{"formula": "CaO (calcium oxide)", "sg": "P63/mmc", "case": "(10-11) facet, t_film = 8.3 Å", "xc": "DFT-LDA", "VBM depth below vacuum [eV]": 5.51}
{"formula": "ThNF", "sg": "R-3m", "case": "(10-10) surface, 6.9 Å film", "xc": "DFT (r2SCAN)", "VBM depth below vacuum [eV]": 4.20}
{"formula": "(110)-oriented Ga2GeS surface", "sg": "I-42d", "case": "t_film = 15.8 Å", "xc": "hybrid DFT (HSE06)", "VBM depth below vacuum [eV]": 5.30}
{"formula": "(010)-oriented Pb5S3Te2 surface", "sg": "R-3m", "case": "t_film = 8.7 Å", "xc": "DFT (PBEsol)", "VBM depth below vacuum [eV]": 4.64}